First-principles data

| compound | symmetry | system | theory | calculated VBM–CBM gap [eV] |
|---|---|---|---|---|
| Se$_2$Te | R-3m, #166 | under uniaxial strain of +1.5% in the [1-100] direction | HSE06+D3 | 0.40 |
| Ba$_2$CaMoO$_6$ | C2/m, #12 | - | HSE06 | 3.63 |
| monoclinic Zn2Cd2STe2Se | No. 6 | - | HSE06 | 1.04 |
| CoNbSi | P-62m, #189 | - | SCAN | 0.00 |